Calculated properties

Cu3Ga2Hf2Ni in P3m1, no. 156, (11-20) face, 6.2 Å film / r2SCAN / surface energy 1.95 J/m2
AsGeW in C2/m, no. 12, (100) face, 12.0 Å film / BEEF-vdW (remark: doubtful: it includes the strain energy of another functional's geometry) / surface energy 1.56 J/m2